| Crystal | Symmetry | Case | Theory | Remark | Total spin-up minus spin-down population of the O atoms [electrons] | Total spin-up minus spin-down population of the Se atoms [electrons] | Total spin-up minus spin-down population of the Si atoms [electrons] |
|---|---|---|---|---|---|---|---|
| alpha-quartz SiO<sub>2</sub> | P3<sub>2</sub>21, trigonal | Se<sub>O</sub> center, charge -1, spin 1/2, about C1 symmetry | r²SCAN on HSE06 geometries | this charge is never the stable one | 0.28 | 0.22 | 0.50 |